According to PBEsol, V_Ba⁰ in Ba2 Nb1 O6 Sn1 (space group P4/mmm, No. 123) (30-atom host supercell) (remark: doubtful) has a density of states N(E) averaged over approximately EF ± 0.4 eV of 0.066 states/eV per atom.

According to MS2, Au substituting for Co (site 1 of 4) in Fe3Co4Ni5 (space group Pmm2) (25% Au) has a density of states N(E) averaged over approximately EF ± 0.4 eV of 0.569 states/eV per atom, a spin polarization ratio near the Fermi energy of -41.64 %, a M_tot per cell of 17.11 μB and a maximum atom-resolved spin moment of 3.052 μB.